Crystal; Case; Method; Remark; Result
polar o-phase (Pca21) HfO2 (111) film with 5 layers of metal ions and vacuum on both sides; polar axis c, with 1 × (F⁻ added on the positive face and H⁺ added on the negative face) per 45 Å² cell; r2SCAN+rVV10; "not checked against measurements; sensitive to the arrangement of H; the k-mesh can miss a band edge"; "electron affinity of the P+ face measured from the bulk EC 2.97 eV; electron affinity of the P− face measured from the bulk EC 1.54 eV"
gas-phase dissociative electron attachment e⁻ + TiCl3(OSiMe3) → TiCl3⁻ + OSiMe3; -; PBE0-D3(BJ)//ωB97X-D3(BJ); not checked against measurements; thermodynamic threshold (T = 0 K) 2.65 eV